DFT results

crystal  space group  system  functional  minimum optical phonon frequency ω_min at the Γ point (imaginary modes negative) [cm^-1]
lonsdaleite elemental silicon  -  +3% (0001) biaxial strain  SCC-DFTB (tight binding)  127.0
trigonal MnFe2  P-3m1, #164  -  r²SCAN  147.1
Sn2ZrHfO6  R3m  -  GGA-PBEsol  61.60
Al2PAs  R-3m  -  GFN1-xTB (tight binding)  156.8
cubic GaCu3  Pm-3m, #221  -  GGA-PBE  142.4
monoclinic InGaAl2O6  Cm, #8  -2% (010) biaxial strain  SevenNet-0 (machine-learned potential)  90.73
hexagonal WC  P-6m2  -  GGA-PBEsol  590.3
tetragonal YAg2  I4/mmm, #139  -  MACE-MPA-0 (machine-learned potential)  95.50